First-principles data

Within PBEsol, Heusler Co2MnSi [Fm-3m] is found to have a plasma energy (carriers by spin, majority) of 4.6 eV, a states at Fermi level (carriers by spin, majority) of 0.30 per eV per atom, an electron phonon coupling lambda (carriers by spin, majority) of 0.21 and a transport electron phonon coupling (carriers by spin, majority) of 0.22. tetragonal BiCu2AlSe4 [I-42m] was studied in r2SCAN+rVV10 and r2SCAN, where its largest longitudinal e equals 0.71 C/m², its size of hydrostatic d equals 0.0 pC/N, its largest thickness coupling k2 equals 5.6 % and its largest clamped film e31f equals 1.60 C/m².